First-principles data

CsCl-type GdCd, (1 1 0) slab, 21.0 Å thick / DFT (r2SCAN) / magnetic moment 3.95 μB per atom
β-FeB (Pnma), (001) surface, 8.0 Å film / optB86b-vdW / magnetic moment 0.85 μB per atom
CrSi (P6_3/mmc, #194), (11-20) slab, 8.3 Å thick / DFT (PBE) / magnetic moment 1.01 μB per atom
W2MoReSe4S4, sheet / DFT (PBEsol) / magnetic moment 0.06 μB per atom
Fe3Sn (Fm-3m), (110) surface, 6.3 Å film / DFT (PBEsol) / magnetic moment 1.82 μB per atom
TaNbTiVSe8 (P-1) / DFT (r2SCAN) / magnetic moment 0.22 μB per atom
LaMnRuSi2 (I-4m2), (100) surface, 8.1 Å film / WC / magnetic moment 0.54 μB per atom
ramsdellite MnO2 (Pnma, #62), (1 0 0) slab, 9.0 Å thick / DFT-LDA (remark: not the ground state) / magnetic moment 1.00 μB per atom